Br-substituted β-Si₃N₄(101̄0) (1.5 N nm⁻² removed from the bare surface, 3 Br added per N removed), 1.32 nm² cell
functional: r2SCAN+rVV10
remark: a rebuilt layer, which a real surface needn't reach; from a provisional projection
avg. ICOHP (Si–N back bonds, intact), before modification, surface Si binding 1 added Br: -8.90 eV
post-modification mean ICOHP of surviving back bonds to N at surface Si bonded to 1 added Br: -7.76 eV

GaN(101̄0) with one NH₂ on each top Ga and one H on each top N, after adsorption of 2.0 HF per nm², 0.99 nm² cell
functional: r2SCAN+rVV10
remark: from a provisional projection
avg. ICOHP (Ga–N back bonds, intact), before modification, surface Ga binding 1 added F: -5.46 eV
post-modification mean ICOHP of surviving back bonds to N at surface Ga bonded to 1 added F: -5.79 eV